Q: What does LAK give for a stack of monoclinic HfO2(010) between TiN(001) electrodes (interface 2) (remark: one small model of the interface; the same calculation in HSE06 failed its lab check)?
A: The metal/oxide electron barrier height is 0.89 eV.

Q: What does DFT (r2SCAN) give for an In atom (neighbours O at 2.04, 2.09, 2.17, 2.17 and 2.25 Å; nearest metal Ga at 3.14 Å; 4.07 Å from the defect) at interstitial H (charge 0; as H on metal; nearest metals Ga at 2.0 Å, Ga at 2.7 Å, Ga at 2.8 Å, Ga at 3.0 Å and Ga at 3.1 Å) in amorphous In-Ga oxide (In:Ga = 1:2) (remark: a learned potential made the glass; this form is never the stable one in HSE06)?
A: The integrated s spin density within the atom's PAW sphere is 0.002 electrons, the n_p↑ − n_p↓ within the atomic PAW sphere is 0.001 electrons and the atomic d spin population ρ_d within the PAW radius is 0.001 electrons.